Crystal & Space group & Case & Theory & Remark & Result \\
\hline
reaction Ru(PhEt)* + O* → Ru* + cyclo[C(CH2CH3)CH(O)CHCHCHCH]* on Ru(10-11) & - & PhEt: ethylbenzene & harmonic transition-state theory on r²SCAN+rVV10//rev-vdW-DF2 & the same calculation in rev-vdW-DF2 missed its lab check on barriers; the saddle is only one stage's, and another may be higher; DFT didn't follow the whole path & log10(k$_{f}$/s⁻¹) at 200 °C, per site at unit coverages -13.0; log10(k$_{f}$/s⁻¹) at 300 °C, per site at unit coverages -8.6; log10(k$_{f}$/s⁻¹) at 400 °C, per site at unit coverages -5.5; base-10 logarithm of the per-site reverse rate constant in s⁻¹ at 300 °C and unit coverages -0.9 \\
non-crystalline In–Ga–Zn oxide with [In]:[Ga]:[Zn] = 2:1:2 & - & O atom (bonded to 2 In and 1 Ga; 2.85 Å from the defect) at interstitial H (charge -1; as a hydroxyl; nearest metals Zn at 2.6 Å, In at 2.6 Å, In at 2.9 Å, In at 2.9 Å and In at 3.0 Å) & LAK on r²SCAN geometries & such values missed their lab check; a learned potential made the glass; it may ionize in a larger cell; metals trap two of the electrons, and in HSE06 such forms are almost never as stable as charge +1 & NQCC C_Q for ¹⁷O 4.30 MHz \\
reaction Al(Me-amd)Cl2* → Al(Me-amd)Cl* + Cl* on Al/Cu-terminated η2-CuAl(001) (axes b < c < a) & - & Me-amd: N,N'-dimethylacetamidinate & rev-vdW-DF2 & - & Al-Cl bond length in the transition state (breaking bond) 3.28 Å; absolute value of the transition-state imaginary frequency, frozen slab 50 cm⁻¹; net atomic Bader charges summed over the adsorbate in the transition state -1.66 e; ZPE correction to E$_{a}$,fwd -0.02 eV \\
wurtzite polymorph of GaN with As substituting for 4.17 of every 100 anions & - & stress-free Ga$_{48}$N$_{46}$As$_{2}$ supercell, coherent polarization reversal via the layered hexagonal structure & DFT-PBEsol & the same calculation in r2SCAN+rVV10 missed its lab check; real films switch at far lower fields & intrinsic switching field from the maximum slope of the energy path, forward 37.1 MV/cm; E$_{c}$,int from the path's maximum slope, backward direction 37.2 MV/cm \\
ZrC & Fm$\bar{3}$m & Au diffusion by exchange with a vacancy, substitutional on the C site, paired with V_C & optB86b-vdW on r²SCAN geometries & not checked against measurements & impurity–vacancy binding energy (positive if attractive) 0.14 eV \\
amorphous indium-gallium oxide (1:1 In:Ga) & - & Ga atom (bonded to 4 O at 1.83 to 1.88 Å) (the 2nd highest in coupling of 3 such), defect-free, melt-quenched sample 8 & HSE06 on r²SCAN geometries & such values missed their lab check; a learned potential made the glass & nuclear quadrupole coupling constant C_Q of ⁷¹Ga 17.6 MHz \\
diamond(100)-(2×1), with one H on each dimer atom & - & surface C atom (bonded to 3 C, and to O of the adsorbate; level with the adsorbate-free surface's top heavy atom) beside reacted atomic O (turned into OH (with H from the slab, on C)), coverage 0.99 per nm² & PBEsol ΔSCF on r²SCAN+rVV10 geometries & other products may be lower & C 1s binding energy (referenced to the vacuum level of the adsorbate-free surface, calibrated to one measured line) 290.01 eV; E$_{B}$(C 1s) − E$_{B}$(substrate C 1s) 1.53 eV \\
reaction Rh(hfac)(CO)2* → Rh(CO)2* + hfac* on Rh(211) precovered with 4.5 Si per nm² & - & 1.78 nm² cell, hfac: hexafluoroacetylacetonate & harmonic transition-state theory on rev-vdW-DF2 & this method missed its lab check on clean surfaces' barriers; DFT didn't follow the whole path; may be too fast, as any rise to the separated fragments isn't counted & log₁₀ of the forward rate constant k$_{f}$ (s⁻¹) at 200 °C 8.1; log₁₀ of the forward rate constant k$_{f}$ (s⁻¹) at 300 °C 8.9; log₁₀ of the forward rate constant k$_{f}$ (s⁻¹) at 400 °C 9.5; log10 of the reactive uptake coefficient per gas-surface collision at T = 300 °C 0.0 \\
TaAs & I41md & free-standing 1.17 nm thick (001) film, 8 atomic layers, unlike faces with the top one Ta-terminated, with 8.4 O atoms/nm² adsorbed in an ordered layer on the top face, 300 K, current along the more conductive in-plane <100> axis & RPBE on rescaled r²SCAN geometries & not checked against measurements; for the clean film: a lower magnetic state may have been missed & ballistic conductance ratio G/G$_{clean}$ (same crystallographic direction) 1.14 \\
bixbyite Y$_{2}$O$_{3}$ & - & vacancy-assisted diffusion of substitutional F on O sites, path: the lowest for long-range travel, charge +3 & hybrid DFT (HSE06) & the pair may not be bound; a rival form or path lies close; not checked against measurements & ΔV$_{m}$ (> 0 if the migration barrier rises under compression) 3.3 Å^3; biaxial strain sensitivity of the activation energy for migration, (001) plane, tension positive, signed minimum over orientations -122 meV/%; highest slope of migration energy vs. tensile biaxial strain in the (001) plane among hop orientations 41 meV/%; minimum strain derivative of the migration barrier over orientations, uniaxial stress along [110] (tensile strain positive) -56 meV/%; upper limit over orientations of the slope of hopping barrier versus tensile strain, uniaxial loading along [110] 18 meV/% \\
water attack on cluster-modeled SiGe (Si(GeH$_{3}$)(OH)$_{2}$-GeH$_{3}$) with Si-Ge bond rupture in aqueous solution & - & no additional explicit H2O molecules, 1 mol/L etchant, direct route without an adduct & DLPNO-CCSD(T)/CBS//B3LYP-D4 plus ωB97M-V/SMD solvation & this method missed its lab check; ωB97M-V's barriers for Ge and SiGe are far above those from measured etch rates & Δ‡G at 25 °C (greatest increase from the reactants or any preceding local minimum) 134.0 kJ/mol; log₁₀(k$_{TST}$/s⁻¹) per bond (pure H₂O, 25 °C) -10.7 \\
gaseous BMe2(NSi2H6) & - & name: (disilylamino)dimethylborane & binary-encounter-Bethe (BEB) theory on Hartree-Fock orbitals with an ωB97M-V threshold & this method missed its lab check & peak value of the total electron ionisation cross-section Q$_{ion}$ 17.2 Å² \\
GaAlSb2 & P-4m2 & Na on Al's site, an ordered alloy & hybrid DFT (HSE06) & a further charge may be stable & max. stable charge state q 0.00 e; lowest stable defect charge state -2 e \\
hydroxyl-covered α-Al$_{2}$O$_{3}$(0001) bearing 5.1 bridging and 5.1 terminal OH per nm² & - & C atom (bonded to H and 2 C) of intact adsorbed acetylacetone (enol), adsorbate coverage of 0.73 per nm² & r²SCAN ΔSCF on r²SCAN+rVV10 geometries & not checked against measurements; a bond of the surface opens & ΔBE(C 1s) vs. C bonded to H and 2 C in Hacac(g) 0.77 eV; initial-state part of the C 1s shift (relative to C bonded to H and 2 C in gaseous Hacac) 1.67 eV; final-state (screening) part of the C 1s shift (relative to C bonded to H and 2 C in gaseous Hacac) -0.90 eV \\
surface reaction HI(ads) → H(ads) + I(ads) on Co/Si-terminated CoSi$_{2}$(110) & - & - & r²SCAN+rVV10//rev-vdW-DF2 & the same calculation in rev-vdW-DF2 missed its lab check & intrinsic activation energy of the surface step, from the adsorbed reactant 0.10 eV; E$_{TS}$ relative to the gas-phase reactant -0.47 eV \\
reaction Ir(C2H4)2(Cp)* → Ir(C2H4)(Cp)* + C2H4* on Ir(100) & - & - & RPBE//rev-vdW-DF2 & - & intrinsic activation energy of the surface step, from the adsorbed reactant 1.37 eV; E$_{TS}$ relative to the gas-phase reactant 1.46 eV \\